crystal	symmetry	functional	average volume per atom [A^3/atom]
RbMnN2	Fd-3m	DFT (PBE)	16.2
CsNaZnO2	C2/c, monoclinic	r2SCAN meta-GGA	16.5
GdBi2O4(IO3)	Cm, monoclinic	r²SCAN+rVV10	15.6
HClO	P2_12_12_1, orthorhombic	r²SCAN+D4	18.9